{"compound": "reactant complex for gas-phase oxidative addition of CH3OH to Rh(CH2CHCH2)(CO) to give RhH(CH2CHCH2)(CH3O)(CO)", "system": "spin singlet", "method": "ωB97X-D3(BJ)", "d(O–H) for the bond broken by the reaction [Å]": 0.96, "Mayer bond order of the O–H bond broken in the reaction": 0.95, "d(Rh–O) for the bond formed by the reaction [Å]": 2.21, "Mayer bond order of the Rh–O bond formed in the reaction": 0.20, "d(Rh–H) for the bond formed by the reaction [Å]": 2.66, "Mayer bond order of the Rh–H bond formed in the reaction": 0.00}
{"compound": "transition state of the gas-phase oxidative addition Rh(C2H4)(acac) + CH3OH → RhH(C2H4)(CH3O)(acac)", "system": "singlet path; acac: acetylacetonate", "method": "ωB97X-D3(BJ)", "length of the O-H bond being cleaved [Å]": 1.53, "Mayer bond order of the breaking O–H bond": 0.26, "bond-forming Rh···O distance [Å]": 2.02, "Mayer bond order (MBO) of the Rh–O bond being formed": 0.57, "bond-forming Rh···H distance [Å]": 1.52, "Mayer bond order (MBO) of the Rh–H bond being formed": 0.73}